Calculated properties

| Compound | Space group | Case | Method | Remark | Near-Fermi-level density of states (DOS, window half-width ≈ 0.2 eV) [states/eV per atom] |
|---|---|---|---|---|---|
| BaMgAgGe2 | #119 | (100) facet, 4.5 Å thick | PBEsol | doubtful | 0.444 |
| InAu2Sb | #187 | (11-20) facet, 6.5 Å thick | HSE06 | doubtful | 0.333 |